Simulation summary

When interstitial F paired with a Nb dopant on a Hf site in baddeleyite-type HfO2 (charge -2, spin 1, about C1 symmetry, nucleus: Hf with 7 O at 2.07 to 2.23 Å, 3.47 Å from the atom with the most spin) is calculated with r2SCAN on HSE06 geometries, the net spin within the atom's Voronoi cell is 0.007 electrons.